Computed values

- Zr6O3N in R32, R32 order with 0% unlike pairs: SevenNet-l3i5 (machine-learned potential) energy relative to the R3 order 9.174 meV/atom
- Ge2AlTaO6 in R-3, R-3 order with 100% unlike pairs: rev-vdW-DF2 energy relative to the R3 order 0.085 meV/atom
- rhombohedral HfS6SnTi in R-3, #148, R-3 atomic arrangement with 0% mixed pairs: DFT-LDA (remark: doubtful: it includes the strain energy of another functional's geometry) energy relative to the R3 order 7.278 meV/atom
- rhombohedral Li2O6SiW in R-3, #148, R-3 atomic arrangement with 0% mixed pairs: HSE06 hybrid DFT (remark: doubtful: it includes the strain energy of another functional's geometry) energy relative to the R3 order 192.8 meV/atom
- Ca2NiPdO6 in R-3, R-3 order with 0% unlike pairs: PBEsol+U (remark: doubtful: it includes the strain energy of another functional's geometry) energy relative to the R3 order 9.343 meV/atom